First-principles data

| Crystal | Space group | Case | Functional | Remark | Result |
|---|---|---|---|---|---|
| reaction HfH(NH2)CpCl2* → HfHCpCl2* + NH2* on Hf/N-terminated HfN(100) | - | - | harmonic transition-state theory on rev-vdW-DF2 | this method missed its lab check on barriers | base-10 logarithm of the forward reaction rate constant in s⁻¹ at 200 °C 4.4; base-10 logarithm of the forward reaction rate constant in s⁻¹ at 300 °C 5.8; base-10 logarithm of the forward reaction rate constant in s⁻¹ at 400 °C 6.8; log10 of the reverse rate constant in s⁻¹ at 300 °C, per site at unit coverages 7.7 |
| electron-induced cleavage of a free Cr(CO)₅(N₂) molecule into neutral Cr(CO)₄(N₂), the CO⁺ fragment ion and 2 outgoing electrons | - | - | PBE0-D3(BJ)//ωB97X-D3(BJ) | - | thermodynamic threshold (T = 0 K) 15.74 eV |
| the reaction CpH* → (Cp)* + H* on Al-terminated D023-ZrAl3(110) | - | - | rev-vdW-DF2 | - | breaking C-H bond distance at the TS 1.43 Å; rigid-slab imaginary frequency at the first-order saddle point, given as a positive number 1045 cm⁻¹; transition-state net Bader charge of the adsorbate -1.30 e; ZPE correction to the forward barrier -0.18 eV |
| In-Ga-Zn oxide (amorphous, 1:2:1 metal atomic ratio) | - | O atom (bonded to 1 In, 2 Ga and 1 Zn; 3.07 Å from the defect) at interstitial H (charge +1; as a hydroxyl; nearest metals Ga at 2.4 Å, Ga at 2.4 Å, Zn at 2.6 Å, Zn at 2.7 Å and In at 2.8 Å) | HSE06 on r2SCAN geometries | such values missed their lab check; a learned potential made the glass | C_Q (e²qQ/h) of ¹⁷O 1.25 MHz |
| GaAs (110) surface, otherwise clean | - | reaction C2H5* + H* → C2H6(g) (recombinative desorption) at two top atoms that face each other across a trough (Ga-C2H5 and As-H), 1.35 nm² supercell | rev-vdW-DF2//r2SCAN+rVV10 | not checked against measurements | energy of reaction to the separated products -0.64 eV; reaction energy with products still adsorbed -0.85 eV; E_des (product) 0.20 eV |
| Al_Cd-doped wurtzite CdSe (P63mc, 1.39% of Cd sites, 2.4×10²⁰ cm⁻³) | - | periodic doping, neutral charge state, lattice vectors held at pristine r2SCAN+rVV10 values, SOC off | r²SCAN | not checked against measurements | energy of the lowest VBM-derived level in the doped crystal relative to the undoped VBM -0.265 eV; lowest-sublevel spectral weight of the split valence band edge Ev 9 %; doping-induced shift of the second-lowest sublevel of the split valence band edge -0.004 eV; VBM spectral weight (second split component from the bottom) 89 % |
| hexagonal La₂O₃ | P3̄m1, No. 164 | nearest-neighbor Hf(La)–V(La) pair, charge +1, spin 1/2, about C1 symmetry, nucleus: La with 7 O at 2.28 to 2.80 Å, 4.0 Å from the atom with the most spin | PBEsol on HSE06 geometries | a lower, rearranged state exists | Voronoi atomic spin population ρ -0.001 electrons |
| a-Sc₂O₃ | - | one N2 molecule, lowest-energy interstitial site of one cell, centre 0.87 Å from the nearest pristine host atom, shortest contact with the host N···Sc 2.30 Å | PBE0-D3(BJ) on r2SCAN+rVV10 geometries | not checked against measurements; a learned potential made the glass; bonds of the glass change; for the intact gas, which may also react with the glass | solution energy E_sol (gas-phase reference, negative = bound) 2.09 eV |
| In-Ga-Zn oxide (amorphous, 1:3:6 metal atomic ratio) | - | O atom (bonded to 2 Ga and 1 Zn; 2.42 Å from the defect) at interstitial H (charge -1; as H on metal; nearest metals Ga at 1.6 Å, Ga at 2.0 Å, Ga at 2.9 Å, In at 3.0 Å and Zn at 3.3 Å) | r²SCAN | not checked against measurements; a learned potential made the glass; usually not the lowest form at this charge; without the cell's charged background, about 0.2 eV higher per unit of positive charge; with the core hole its sign may differ | ΔEB(O 1s, initial state) with respect to the pristine-film O average 0.05 eV; initial-state ΔBE(O 1s) vs. the same atom without the defect -0.02 eV |
| acid-mediated (H₃O⁺) hydrolytic scission of the Si–O bond in aqueous Si(OH)₃-OAl(OH)₂(H₂O) (a molecular model of aluminum silicate) | - | associative attack at 1 molar etchant, with 3 more water molecules included explicitly | r2SCAN-D4/SMD//B3LYP-D4 | this method missed its lab check; the metal has fewer neighbors than in many solids, so may react far more easily than its film; the metal may hold too few waters; forms with a further bridge, which can be much lower, were left out | activation free energy at 25 °C (largest rise from the reactants or any earlier minimum) 65.2 kJ mol⁻¹; log10 of the pseudo-first-order Eyring rate constant per bond in s⁻¹ at 25 °C and 1 mol/L etchant 1.4 |
| alpha-Al₂O₃ | - | nearest-neighbor C(Al)–V(O) pair, spin magnetic moments of 2 and 1 μB in charge states -1 and -2, respectively | r²SCAN | the same atoms are lower as another defect; it has rearranged away from the named sites; such values missed their lab check | lattice relaxation energy in charge state -1, starting from the relaxed structure of charge state -2 1.72 eV; Huang–Rhys S of the final charge state -1 after a vertical transition at the geometry of charge state -2 22; effective phonon frequency ħΩ for charge state -1 in the -1/-2 configuration coordinate diagram 72 meV; lattice relaxation energy in charge state -2, starting from the relaxed structure of charge state -1 1.80 eV; Huang–Rhys S of the final charge state -2 after a vertical transition at the geometry of charge state -1 24; effective phonon frequency ħΩ for charge state -2 in the -1/-2 configuration coordinate diagram 69 meV |
| splitting of surface-bound SiH₃N(CH₃)₂ into adsorbed SiH₂N(CH₃)₂ and one hydrogen adatom on the silicon-terminated (101̄2) face of TaSi₂ precovered with 17.7 tantalum atoms per square nanometer | - | supercell area of 1.53 nm² | r2SCAN+rVV10//rev-vdW-DF2 | the same calculation in rev-vdW-DF2 missed its lab check on clean surfaces' barriers; the layer has a lower arrangement that the search missed; the clean surface's value is doubtful | difference in gas-referenced transition-state energy between the covered and clean surfaces (covered − clean) -2.14 eV |
| reaction Rh(acac)(cod)* + O* → Rh(cyclo[CH2CH2CHCHCH2CHCHCH])(acac)* + OH* on Rh(111) precovered with 5.1 O per nm² | - | 1.57 nm² cell, acac: acetylacetonate, cod: 1,5-cyclooctadiene | optB88-vdW//rev-vdW-DF2 | the same calculation in rev-vdW-DF2 missed its lab check on clean surfaces' barriers | activation energy relative to the separately adsorbed reactants 1.24 eV |
| Ta_W in freestanding 1L WS₂ (2H phase, biaxial strain ε = −2%) | - | - | r2SCAN+rVV10 with spin–orbit coupling | depends on the cell's size; a carrier spreads over the cell; such values missed their lab check | (0/-1) acceptor level above the valence band 0.47 eV; (0/-1) acceptor level below the conduction band 1.29 eV; Fermi-level position of the 0/-1 charge-state transition, with the vacuum level as zero -5.19 eV |
| Sc-N bond breaking by HF(aq) in ScN modeled as a ScF₂(H₂O)-NHSc(OH)₂(H₂O) cluster | - | pathway with the entering group first bound to the metal, at 1 M etchant with 3 more explicit waters | r2SCAN-D4/SMD//B3LYP-D4 | this method missed its lab check; the metal has fewer neighbors than in many solids, so may react far more easily than its film; the metal may hold too few waters; ωB97M-V's barriers on metals are below measured ones; forms with a further bridge, which can be much lower, were left out | activation free energy at 25 °C (largest rise from the reactants or any earlier minimum) 41.9 kJ mol⁻¹; log10 of the pseudo-first-order Eyring rate constant per bond in s⁻¹ at 25 °C and 1 mol/L etchant 5.5 |
| freestanding (011)-oriented ZrO₂ thin film 8 cation layers thick, cut from the ferroelectric orthorhombic Pca2_1 phase | - | polar axis along c, 1×2 cell, F⁻ adsorption on the positive face and F-for-O substitution on the negative face, 1 of each per 76 Å² cell | r2SCAN on r2SCAN+rVV10 geometries | not checked against measurements; it may have no barrier to the lower form; only metastable | E_vac at the face with positive polarisation charge referenced to E_vac at the face with negative polarisation charge -0.10 eV |
| Co | P63/mmc | step along [-12-10] (that of faces tilted towards (0001)) on the (10-11) surface, unreconstructed, terrace ending in a close pair of planes, one layer high, from the vicinal (10-12) surface with terraces 5.5 Å wide, lowest-energy edge termination in PBEsol, whose least coordinated atom is Co with 7 neighbours | r2SCAN+rVV10 on rescaled PBEsol geometries | this method missed its lab check; depends on the convention for the terraces' area, here their perpendicular projection | step energy per repeat unit along the edge 232 meV; E_step per unit length 93.9 meV/Å |
| α-cristobalite SiO₂(101) slab carrying 4.9 OCH₃ per nm² of surface | - | surface C atom (bonded to 3 H, and to N of the adsorbate; 0.8 Å above the adsorbate-free surface's top heavy atom) beside reacted NH3 (split into CH5N (with CH3 from the slab, with no bond to the surface) and H (on O)), coverage = 0.61/nm2 | r2SCAN+rVV10 | other products may be lower | shortest C–H bond length 1.09 Å; longest C–H bond length 1.10 Å; substrate–adsorbate bond distance d(C–N) 1.47 Å |
| gaseous MnCp(CO)(PF3) | - | name: carbonyl(cyclopentadienyl)(trifluorophosphine)manganese | G0W0@ωB97X-D3(BJ)//ωB97X-D3(BJ) | not checked against measurements; a ground state's spin is unsure | ionisation energy of occupied level 25, counted from the highest, degenerate levels grouped 22.1 eV; ionisation energy of occupied level 26, counted from the highest, degenerate levels grouped 22.9 eV; ionisation energy of occupied level 27, counted from the highest, degenerate levels grouped 27.3 eV; ionisation energy of occupied level 28, counted from the highest, degenerate levels grouped 34.5 eV; ionisation energy of occupied level 29, counted from the highest, degenerate levels grouped 37.9 eV; ionisation energy of occupied level 30, counted from the highest, degenerate levels grouped 39.4 eV |
| amorphous ternary oxide containing indium and gallium in a mole ratio of 1 to 2 | - | O atom (of those within 4 Å) whose 1s level changes most at an O vacancy (charge +2) | r2SCAN with half a core hole | such values missed their lab check; a learned potential made the glass; some sites include a lasting rearrangement of the glass | first-moment (centroid) shift ΔE of the O K-edge absorption versus the same atom in the defect-free host, mean for the 6 sites coordinated to 2 In and 2 Ga -0.30 eV; first-moment (centroid) shift ΔE of the O K-edge absorption versus the same atom in the defect-free host, mean for the 16 sites coordinated to 1 In and 2 Ga -0.17 eV |
| AlN | - | C(Al), spin magnetic moments of 0 and 1 μB in charge states +1 and 0, respectively | HSE | from an extrapolated curve; such values missed their lab check | lattice relaxation energy in charge state 0, starting from the relaxed structure of charge state +1 2.49 eV |
| H interstitial near Si₃N₄ on both polar faces of GaN | - | in a-Si₃N₄, 5.0 Å from interface 1 with the Ga face (0001) of GaN, relaxed with 1 N bond(s) at charge +1 and 1 Si bond(s) at charge -1 | HSE | one site in one model; a metastable level; this method missed its lab check; includes rebonding | vertical trap level above EV of GaN, charge state 0 → -1 2.75 eV; structural relaxation energy after vertical charging, q = 0 to q = -1 1.33 eV; vertical trap level above EV of GaN, charge state -1 → 0 0.48 eV; structural relaxation energy after vertical charging, q = -1 to q = 0 0.94 eV; mass-weighted displacement ΔQ between charge states 0 and -1 2.9 amu^½ Å |
| TiSi₂ | Cmcm, No. 63 | Cl hopping between interstitial positions, chlorine substitutes for and ejects a lattice silicon atom during migration, along [001], where diffusion is fastest, exposed to HCl and H₂ at 1 bar each, hypothetical dilute solid solution with no compound formed | r2SCAN + harmonic transition-state theory | not checked against measurements; one hop wasn't confirmed by a DFT saddle, so a barrier may be higher; reaching this path from the most stable site may cost more | log₁₀ of the permeability Φ (atoms m⁻¹ s⁻¹) at 100 °C -89.2; log₁₀ of the permeability Φ (atoms m⁻¹ s⁻¹) at 400 °C -41.7; log₁₀ of the permeability Φ (atoms m⁻¹ s⁻¹) at 800 °C -19.6 |
| MFM capacitor at V = 0 (film: Pca21 HfO₂ (001), both electrodes: Zr (0001)) | - | thickness 8 cation layers, hcp-Zr strained to the film's in-plane lattice, single domain, abrupt interfaces, cubic fluorite as the polarization reference | PBEsol with a finer k-mesh on r2SCAN+rVV10 geometries | the same calculation in HSE06 missed its lab check; the electrode is strained by up to 7.1%; an electrode reconstructed | electron barrier height for polarization directed away from the interface 0.92 eV; n-type SBH (polarization into the interface) 1.15 eV; hole injection barrier at the electrode from which the polarization points away 3.47 eV; hole barrier height for polarization directed toward the interface 3.24 eV |